{"compound": "orthorhombic CoIn4La", "space_group": "Pmma, No. 51", "method": "r²SCAN", "calculated band gap [eV]": 0.00}